Computed values

Compound & Case & Theory & Remark & Adsorption energy of the reacted state relative to the gas-phase molecule (negative if exothermic) [eV] \\
\hline
SiH$_{3}$(NiPr$_{2}$) on O-terminated TiN(111), with a full O layer occupying the next N layer's sites & coverage 1.08 per nm², reacted: its Si on 1 O, rearranged, and in the adsorbate 1 Si-H bond opened and 1 N-H bond formed & rev-vdW-DF2 & not checked against measurements; an idealized termination; other products may be lower & -1.90 \\
adsorbed SiCl$_{4}$ on a hydroxylated α-Al$_{2}$O$_{3}$(0001) slab with 5.1 terminal OH and 5.1 bridging OH per square nanometre & coverage 0.73 per nm², reacted: split into SiOHCl3 (with OH from the surface, unbound) and Cl (on Al), 1 Si-Cl bond opened & RPBE-D3//r2SCAN+rVV10 & not checked against measurements; other products may be lower & -1.24 \\
trisilylamine adsorbed on W(110), with half a layer of O in threefold hollows (2×1) & coverage 0.88 per nm², reacted: split into Si3NH7 (on O and W) and 2 × H (on W), 2 Si-H bonds opened & r2SCAN+rVV10 & not checked against measurements; other products may be lower & -2.89 \\
EtSH adsorbed on bare monoclinic HfO2(-111) & coverage 0.76 per nm², reacted: split into C2H5S (on Hf) and H (on O), 1 S-H bond opened & RPBE-D3//r2SCAN+rVV10 & not checked against measurements; other products may be lower & -1.26 \\
HF adsorbed on AlN(0001), with NH2 on three in four of the top Al atoms and NH3 on the rest & coverage 1.00 per nm², reacted: split into F (on Al) and H (on N), 1 F-H bond opened & RPBE-D3//r2SCAN+rVV10 & not checked against measurements; the slab has an unscreened polarization field; other products may be lower & -1.54 \\
SiH$_{3}$ on clean Ru(0001) & coverage 0.99 per nm², reacted: split into SiH (on Ru) and 2 × H (on Ru), 2 Si-H bonds opened & rev-vdW-DF2 & the same calculation in r2SCAN+rVV10 missed its lab check; other products may be lower & -4.46 \\
HBr adsorbed on bare MgO(100) & coverage 0.71 per nm², reacted: split into Br (on Mg) and H (on O), 1 Br-H bond opened & HSE06-D3//r2SCAN+rVV10 & not checked against measurements; other products may be lower & -1.69 \\
(benzene)(1,3-cyclohexadiene)ruthenium adsorbed on Si0.5Ge0.5(100)-(2×1), with one H on each dimer atom & coverage 0.82 per nm², reacted: RuC12H15 (with H from the surface, on Si), 3 Ru-C bonds opened & r2SCAN+rVV10 & not checked against measurements; one random arrangement of the alloy; other products may be lower & -0.62 \\
AlMe2Cl adsorbed on bare Si(100), with buckled dimers (p(2×2)) & coverage 0.85 per nm², reacted: split into AlCH3Cl (on Si) and CH3 (on Si), 1 Al-C bond opened & rev-vdW-DF2//r2SCAN+rVV10 & the same calculation in r2SCAN+rVV10 missed its lab check; counts from the monomer, though the vapour can be largely dimers; other products may be lower & -2.54 \\
BH3 adsorbed on α-cristobalite SiO2(101) with 2.4 OSiMe3 and 2.4 OH per nm² & coverage 0.61 per nm², reacted: BCH6 (with CH3 from the surface, on Si) & RPBE-D3//r2SCAN+rVV10 & not checked against measurements; one of several forms of this termination; counts from the monomer, though the vapour can be largely dimers; other products may be lower & -0.88 \\
CF$_{2}$ on GaN(0001) where each top Ga atom carries either NH$_{2}$ (three in four) or NH$_{3}$ (one in four) & coverage 0.95 per nm², reacted: CHF2 (with H from the surface, on N) & RPBE-D3//r2SCAN+rVV10 & not checked against measurements; the slab has an unscreened polarization field; other products may be lower & -2.40 \\
Sn(NMe2)4 adsorbed on bare Rh(111) & coverage 1.01 per nm², reacted: split into SnC6H18N3 (on Rh) and C2H6N (on Rh), 1 Sn-N bond opened & vdW-DF2 & the same calculation in r2SCAN+rVV10 missed its lab check; other products may be lower & -3.24 \\
CF2 adsorbed on fluorinated wurtzite ZnO(10-10), with 11.9 F per nm² & coverage 0.75 per nm², reacted: split into CF (on O and Zn) and F (on Zn), 1 C-F bond opened & RPBE-D3//r2SCAN+rVV10 & not checked against measurements; the surface is metastable, as it has a lower form; other products may be lower & -1.65 \\
Ge(100)-(2×1) with one OH and one H on each dimer (OH all on the same side of the row) and adsorbed CF$_{2}$ & coverage 0.78 per nm², reacted: CHOF2 (with OH from the surface, on Ge) & rev-vdW-DF2//r2SCAN+rVV10 & not checked against measurements; other products may be lower & -2.51 \\
SiH$_{3}$Cl on clean Mo(110) & coverage 0.89 per nm², reacted: split into SiH2 (on Mo), H (on Mo) and Cl (on Mo), 1 Si-H and 1 Si-Cl bonds opened & r2SCAN+rVV10 & this method missed its lab check; other products may be lower & -4.38 \\
SiMe3Cl adsorbed on hydroxylated hexagonal La2O3(0001), with 10.0 OH per nm² & coverage 0.83 per nm², reacted: split into SiC3H9 (on O) and Cl (on La), 1 Si-Cl bond opened & RPBE-D3//r2SCAN+rVV10 & not checked against measurements; one of several forms of this termination; the surface is metastable, as it has a lower form; other products may be lower & -2.05 \\